DFT results

Formula; System; Theory; Remark; Core-level Hf 4f7/2 binding-energy shift (relative to the substrate's own line) [eV]
amorphous HfO₂ with 6.7 OH groups/nm²; "surface Hf atom (bonded to 6 O, and to S of the adsorbate; 3.3 Å below the adsorbate-free surface's top heavy atom) beside intact adsorbed MeSH, adsorbed at an areal density of 0.84/nm²"; PBEsol ΔSCF on r2SCAN+rVV10 geometries; "its lab check passed, but had no case like this; one small patch, and a learned potential made the glass; less sure for a transition metal in a compound"; 0.19